Simulation summary

SrRh4As2 (P42/mnm), (110) surface
functional: r2SCAN
E_surf: 1.29 J m⁻²

LaIrO4 (P21/c, monoclinic)
functional: r2SCAN
net magnetic moment μ: 0.00 μB/atom

Ga2Si2O7 (P21/c, monoclinic)
functional: derived from a search for surface states (r²SCAN)
semi-local surface gap normalised to the bulk value, Eg,surf/Eg,bulk: 84 %

La4Al3O10 (I4/mmm, tetragonal)
functional: r²SCAN+rVV10
B0: 200 GPa

Cs2WF7 (Pnma, orthorhombic)
functional: r²SCAN+U
E_f: -3.02 eV per atom

PbTi9O20 (C2/m, monoclinic)
functional: the study of doping limits (r²SCAN, against HSE06's band edges)
n-type pinning energy below the CBM: 1.27 eV

YAlSe3 (Pm, monoclinic)
functional: HSE06
theoretical Eg^dir: 2.56 eV

SrWN3 (C2/c, monoclinic)
functional: r2SCAN
ρ_calc: 6.42 g/cm³
ΔE vs. competing phases: 119 meV/atom
cohesive energy (E_coh): 5.58 eV per atom

In8Al24SbP31 (R3m)
functional: r²SCANh
V/N: 21.8 Å^3/atom

iridarsenite (iridium diarsenide)
functional: HSE06
net magnetic moment μ: 0.00 μB/atom

Sc2SnC MAX phase, (10-11) surface
functional: r2SCAN
E_surf: 1.34 J m⁻²

SrCeN2 (R-3m, rhombohedral)
functional: derived from HSE06, and from the study of doping limits (r²SCAN, against HSE06's band edges)
doping-limit window width: 1.10 eV